Simulation summary

reaction N2H4* → 2 NH2* on Mo(110) precovered with 1.7 PhEt per nm², 1.75 nm² cell, PhEt: ethylbenzene by optB88-vdW//rev-vdW-DF2 (remark: the same calculation in rev-vdW-DF2 missed its lab check on clean surfaces' barriers; the search may have missed a lower arrangement of the layer; the clean surface's cell may differ in width) → transition-state energy relative to that on the clean surface, both referenced to the gas phase 0.44 eV
reaction Ru(Me-amd)(CO)* → Ru(CO)* + Me-amd* on Ru(0001) precovered with 9.8 O per nm², 1.02 nm² cell, Me-amd: N,N'-dimethylacetamidinate by RPBE//rev-vdW-DF2 (remark: DFT didn't follow the whole path; it binds differently on the clean surface) → transition-state energy relative to that on the clean surface, both referenced to the gas phase 2.78 eV
reaction Rh(acac)3* → Rh(CH3C(O)CHC(CH2)O)(acac)2* + H* on Rh(111) precovered with 7.6 H per nm², 1.57 nm² cell, acac: acetylacetonate by RPBE//rev-vdW-DF2 → transition-state energy relative to that on the clean surface, both referenced to the gas phase 0.58 eV
elementary step H2* → 2H* on Ir(111) with an O precoverage of 9.7 × 10¹⁴ atoms/cm², supercell area of 1.03 nm² by RPBE//rev-vdW-DF2 (remark: the barrier may be too high, as the path starts above the reactants' lowest state; a stray imaginary mode, so a lower structure may lie near; the layer rearranges into a higher form than its reference, and a lower one may exist; the search may have missed a lower arrangement of the layer; DFT didn't follow the whole path; the clean surface's value is doubtful) → transition-state energy relative to that on the clean surface, both referenced to the gas phase 0.41 eV
reaction Cu(hfac)(vtms)* → Cu(vtms)* + hfac* on Al-terminated θ-CuAl2(001) precovered with 21.9 Cu per nm², 1.83 nm² cell, hfac: hexafluoroacetylacetonate, vtms: vinyltrimethylsilane, SiC5H12 by optB88-vdW//rev-vdW-DF2 (remark: the same calculation in rev-vdW-DF2 missed its lab check on clean surfaces' barriers; the saddle has no imaginary mode on a rigid slab; the surface itself rearranges; counts from the reactant's rearranged layer; the layer is metastable; it binds differently on the clean surface) → transition-state energy relative to that on the clean surface, both referenced to the gas phase 1.33 eV